| Crystal | Symmetry | Method | net magnetization [μB/atom] |
|---|---|---|---|
| Ag3TaTe4 | #215 | r2SCAN+rVV10 | 0.00 |